DFT results

Q: What does r²SCAN give for tetragonal Ga4 Sb2 Se1 Sn1 (#121) (remark: without LO-TO splitting)?
A: The top zone-centre optical mode is 234 cm⁻¹.